Q: What does r2SCAN ΔSCF on r2SCAN+rVV10 geometries give for a surface Zr atom (bonded to 6 O, and to S of the adsorbate; 1.1 Å below the adsorbate-free surface's top heavy atom) beside intact adsorbed H2S on bare monoclinic ZrO2(-111) (coverage 0.75 per nm²) (remark: its lab check passed, but had no case like this; its calibration, in a metal, may not carry over; at best metastable, as a reacted form is lower; less sure for a transition metal in a compound)?
A: The Zr 3d5/2 core ionization energy (relative to the vacuum level of the surface with no adsorbate, calibrated using one experimental peak) is 186.88 eV.